{"formula": "LaLuAl2O6", "sg": "R3", "case": "+0.5% biaxial strain in the (0001) plane", "xc": "PBE", "εzz (z normal to the (0001) plane) [%]": -0.257}
{"formula": "CuGaSe₂ (copper gallium diselenide)", "sg": "#194", "case": "(0001) plane strained biaxially by +3%", "xc": "PBEsol", "εzz (z normal to the (0001) plane) [%]": -1.042}
{"formula": "RuCo3Si4", "sg": "R3", "case": "-1.5% biaxial strain in the (0001) plane", "xc": "PBE", "εzz (z normal to the (0001) plane) [%]": 1.215}
{"formula": "YLuO3", "sg": "P-3m1", "case": "-0.5% biaxial strain in the (0001) plane", "xc": "PBEsol", "εzz (z normal to the (0001) plane) [%]": 0.556}